We ran r²SCAN on CsMgPO4 (P21/c) and found that its distance to the next valence band is 0.00 eV.
When CdScF₅ (No. 15) is calculated with r²SCAN, the distance to the next valence band is 0.20 eV.
We ran r²SCAN on Li₅(PO₄)F₂ (No. 38) and found that its distance to the next valence band is 0.21 eV.
We ran r²SCAN on Ag3BO3 (R-3c) and found that its distance to the next valence band is 0.04 eV.
We ran r²SCAN on Cu2InAlSe3S (P1) and found that its distance to the next valence band is 0.01 eV.
We ran r2SCAN+rVV10 on C₁₁H₁₀O₂ (No. 4) and found that its distance to the next valence band is 0.00 eV.
We ran r2SCAN+rVV10 on C₁₃H₂₂O₂ (No. 9) and found that its distance to the next valence band is 0.15 eV.
When La₂Mo₂O₉ (No. 1) is calculated with r²SCAN, the distance to the next valence band is 0.01 eV.
When Pa2O3Br4 (C2/m) is calculated with r2SCAN+rVV10, the distance to the next valence band is 0.33 eV.
We ran r2SCAN+rVV10 on TlAgThSe₃ (No. 63) and found that its distance to the next valence band is 0.00 eV.
When Zr₂RuPtBi₂ (No. 122) is calculated with r²SCAN, the distance to the next valence band is 0.00 eV.
We ran r2SCAN+rVV10 on K₄Ta₂S₁₁ (No. 2) and found that its distance to the next valence band is 0.00 eV.